DFT results

According to r2SCAN meta-GGA, Mo at the Ir Σ11 (113) symmetric tilt GB with [11̄0] tilt axis (fcc) (Ir substitutional site, 2.3 Å off the boundary plane, 1 solute/0.86 nm²) (remark: this method missed its lab check) has an impurity segregation energy with respect to the substitutional position in bulk Ir (negative = attractive) of -0.04 eV.